Computed values

[DFT (r2SCAN)] CmPd₃ (Pm-3m, No. 221), +1.5% strain applied along the [110] axis: DOS near EF (about ±0.4 eV) = 0.419 states/eV per atom, maximum atom-resolved spin moment = 6.762 μB, E_strain = 1.790 meV per atom, axial stress under uniaxial loading (tensile positive) = 2.084 GPa